Simulation summary

formula  system  method  remark  result
H-covered Ni2Al3(10-11) surface with Al termination (atomic H adlayer)  1.21 nm² of surface per periodic cell  RPBE//rev-vdW-DF2  not checked against measurements; the surface itself rearranges; at best metastable in rev-vdW-DF2  mean formation energy per adsorbate (24.0 per nm², against H2(g)) 0.13 eV
adlayer of Cp on Al-terminated D023-ZrAl3(110)  2.45 nm² of surface per periodic cell  rev-vdW-DF2  not checked against measurements  mean formation energy per adsorbate (0.4 per nm², against CH4(g) and H2(g)) 4.89 eV; mean formation energy per adsorbate (0.8 per nm², against CH4(g) and H2(g)) 4.89 eV; mean formation energy per adsorbate (2.0 per nm², against CH4(g) and H2(g)) 4.92 eV; mean formation energy per adsorbate (2.4 per nm², against CH4(g) and H2(g)) 4.98 eV; mean formation energy per adsorbate (2.9 per nm², against CH4(g) and H2(g)) 5.03 eV; mean formation energy per adsorbate (3.3 per nm², against CH4(g) and H2(g)) 5.15 eV
adsorbed CH3CH(CH2)CH3 on Al/Cu-terminated η2-CuAl(001), axes b < c < a  1.23 nm² of surface per periodic cell  RPBE//rev-vdW-DF2  not checked against measurements; the surface itself rearranges; a forced packing, past saturation  mean formation energy per adsorbate (6.5 per nm², against CH4(g) and H2(g)) 4.84 eV
H/Ir(100) adlayer system with atomic H  1.19 nm² of surface per periodic cell  optB88-vdW//rev-vdW-DF2  -  mean formation energy per adsorbate (0.8 per nm², against H2(g)) -0.60 eV; mean formation energy per adsorbate (2.5 per nm², against H2(g)) -0.60 eV; mean formation energy per adsorbate (5.0 per nm², against H2(g)) -0.61 eV; mean formation energy per adsorbate (7.6 per nm², against H2(g)) -0.61 eV; mean formation energy per adsorbate (10.1 per nm², against H2(g)) -0.62 eV; mean formation energy per adsorbate (13.4 per nm², against H2(g)) -0.63 eV
NH2/Rh(100)  1.16 nm² of surface per periodic cell  RPBE//rev-vdW-DF2  -  mean formation energy per adsorbate (11.2 per nm², against NH3(g) and H2(g)) 0.40 eV; mean formation energy per adsorbate (12.0 per nm², against NH3(g) and H2(g)) 0.49 eV; mean formation energy per adsorbate (13.8 per nm², against NH3(g) and H2(g)) 0.66 eV
P-covered NiAl(100) surface with Al termination (atomic P adlayer)  1.0 nm² of surface per periodic cell  optB88-vdW//rev-vdW-DF2  not checked against measurements; at best metastable in rev-vdW-DF2  mean formation energy per adsorbate (16.1 per nm², against PH3(g) and H2(g)) -0.47 eV
adlayer of Me-amd on Al/Cu-terminated θ-CuAl2(101)  1.88 nm² cell, Me-amd: N,N'-dimethylacetamidinate  rev-vdW-DF2  not checked against measurements; the surface itself rearranges  mean formation energy per adsorbate (1.6 per nm², against CH4(g), NH3(g) and H2(g)) 2.89 eV; mean formation energy per adsorbate (3.7 per nm², against CH4(g), NH3(g) and H2(g)) 3.31 eV; mean formation energy per adsorbate (4.3 per nm², against CH4(g), NH3(g) and H2(g)) 3.53 eV